DFT results

a-InGaZnO₄, one He atom, guest in the most stable position of one cell, its centre 1.87 Å from the nearest atom of the empty glass, nearest guest–host pair He–O at 2.38 Å / rev-vdW-DF2 on r2SCAN+rVV10 geometries (remark: not checked against measurements; a learned potential made the glass; bonds of the glass change) / solution energy (relative to the free gas, negative if bound) 0.51 eV
amorphous indium gallium zinc oxide with an atomic ratio of In:Ga:Zn = 2:1:1, Zn atom (bonded to 5 O at 1.93 to 2.21 Å), sample 5, generated by quenching, no defect introduced / HSE06 on r2SCAN geometries (remark: such values missed their lab check; a learned potential made the glass) / electric quadrupole interaction constant C_Q(⁶⁷Zn) -26.9 MHz
Ru2Si in Pnma, free-standing 0.45 nm diameter [010] nanowire, 5 atoms per repeat, as Ru3Si2 / r²SCAN (remark: this method missed its lab check on elements' work functions; magnetic here, unlike the bulk, perhaps spuriously) / Φ 4.29 eV
CHOH* → HCO* + H* on the Si-terminated TaSi₂(101̄2) surface / RPBE//rev-vdW-DF2 (remark: the surface itself rearranges) / barrier height from the adsorbed reactant to the transition state 0.50 eV
amorphous AlOF, reaction Al* + 3 F* + 2 Si(CH3)3(OCH3)(g) → Al vacancy + AlF(OCH3)2(g) + 2 SiF(CH3)3(g) at a top Al atom (originally bonded to 4 F and 2 O), surface: rebuilt, cell area: 1.39 nm² / RPBE//r2SCAN+rVV10 (remark: r2SCAN+rVV10 missed its lab check on which materials etch; one site of one small amorphous model) / overall energy of reaction per atom etched 2.88 eV
the reaction SiBr2CH3* → SiBrCH3* + Br* on Si-terminated NbSi2(10-12) / harmonic transition-state theory on r2SCAN+rVV10//rev-vdW-DF2 (remark: the same calculation in rev-vdW-DF2 missed its lab check on barriers; no saddle, as the path falls straight to the products) / log10(k_1/s⁻¹), forward step, T = 200 °C 11.7 / log10(k_1/s⁻¹), forward step, T = 300 °C 11.8 / log10(k_1/s⁻¹), forward step, T = 400 °C 12.0 / base-10 logarithm of the per-site reverse rate constant in s⁻¹ at 300 °C and unit coverages 6.5
SrHfO₃ (perovskite), (111) film at 0% biaxial strain, space group Pnma, pseudocubic axes a ≤ b ≤ c / PBEsol on r2SCAN+rVV10 geometries (remark: not checked against measurements) / average oxygen Born charge along a -2.73 e / average Born effective charge of O along the b axis -2.75 e / mean Born effective charge Z*_cc of O -2.75 e
TiAl in P4/mmm, No. 123, V_Al–F complex, F coordination: 4 Ti, incl. E_f(V_Al) vs. elemental Al, F source: HF, H₂ released / r²SCAN (remark: not checked against measurements; run without spin, though r2SCAN would give the crystal moments) / dissolution energy neglecting zero-point vibrations 1.81 eV / ZPE-corrected solution energy 1.75 eV
silicon dangling bond back-bonded to three silicon atoms near the interface of HfO₂ with Si(001), 0.6 Å into the Si from interface 1, the upper (001) face of Si against HfO2, total charge 0, reaction: Si• + H2O → Si-OH + H / HSE (remark: one path at one site in one model; the released atom ends up bonded, not free; an end point may not be fully relaxed; more than one step, with one saddle converged; not checked against measurements) / apparent activation energy relative to the separated neutral dangling bond and gas-phase H₂O 1.50 eV
sinoite (Si₂N₂O), Co_Si center, most stable configuration of each charge state / DD-r2SCAN (remark: the supercell may bias an open shell's anisotropy; not checked against measurements) / lowest eigenvalue of the elastic dipole tensor in charge state 0 (positive for lattice expansion) 3.6 eV / intermediate eigenvalue of the elastic dipole tensor in charge state 0 (positive for lattice expansion) 6.3 eV / largest principal value of the elastic dipole tensor in charge state 0 (positive for lattice expansion) 7.5 eV
amorphous indium gallium zinc oxide with an atomic ratio of In:Ga:Zn = 1:1:2, O vacancy (charge +1; the missing O was bonded to 1 In, 1 Ga and 2 Zn; nearest metals Zn at 1.8 Å, In at 2.0 Å, Zn at 2.3 Å, Ga at 2.5 Å and Zn at 3.2 Å) / r²SCAN (remark: not checked against measurements; a learned potential made the glass; it may ionize in a larger cell; this form is never the stable one in HSE06) / RMS field spread σ_B of the whole In, Ga and H EPR hyperfine pattern about its center of gravity 237.3 mT / standard deviation of the full EPR spectrum due to In, Ga and H hyperfine splittings excluding the largest-contributing nucleus 22.0 mT / spin participation ratio (as a fraction of a cell of about 160 atoms) 0.079
reactant-side complex (gas-phase ligand exchange, RhCl(CO)₂ + Zn(C₂H₅)₂ → Rh(C₂H₅)(CO)₂ + Zn(C₂H₅)Cl), calculated as a singlet / PW6B95-D3(BJ)//ωB97X-D3(BJ) (remark: not checked against measurements) / enthalpy relative to the separated reactants at 298 K -82.8 kJ/mol
an O vacancy near the interface of amorphous SiO2 on amorphous InGaZnO4 (model 2), 0.5 Å into the amorphous InGaZnO4 from interface 1, at a site bonded to 1 In + 1 Si + 1 Zn, Fermi level at the VBM of amorphous InGaZnO4, against O2 molecules / HISS (remark: one site in one model; includes a wider rearrangement of the stack; not converged with the cell's size; a lower structure may be missing; not checked against measurements) / formation energy (q = +2) -1.78 eV
gas-phase dissociative ionization e⁻ + AlMeF2 → AlMeF + F⁺ + 2 e⁻ / ωB97M-V//ωB97X-D3(BJ) (remark: not checked against measurements) / 0 K thermochemical threshold energy 24.26 eV
the reactant complex of the gas-phase reaction HfCpCl3 + Si(OH)(CH3)(OSiH3)2 → Hf(OSi(CH3)(OSiH3)2)Cl3 + CpH, singlet; second reactant: a molecular model of a silanol beside a methyl; surface modeled: a low-k organosilicate / ωB97X-D3(BJ) / entropy change from the isolated reactants at 298 K and 1 bar -228.4 J/(mol K) / Hirshfeld charge of the first reactant fragment -0.07 e
amorphous Al₂O₃ with 7.2 OH/nm², reaction O-H* + Ru(EtCp)(NC4H4) → O-Ru(NC4H4)* + EtCpH (Ru(EtCp)(NC4H4) = (ethylcyclopentadienyl)(pyrrolyl)ruthenium), cell footprint 1.11 nm², gas pressure set to 10 Pa / transition-state theory on r2SCAN+rVV10 (remark: this method missed its lab check on sticking probabilities; a lower path may exist; an upper limit; one patch of a glass that a learned potential made; the slab has a lower form; with estimated vibrations) / log₁₀ of the net reaction rate per surface site (s⁻¹) at 150 °C, side reactions ignored -21.9 / log₁₀ of the net reaction rate per surface site (s⁻¹) at 250 °C, side reactions ignored -14.4 / log₁₀ of the net reaction rate per surface site (s⁻¹) at 350 °C, side reactions ignored -9.6 / log₁₀ of the net reaction rate per surface site (s⁻¹) at 450 °C, side reactions ignored -7.7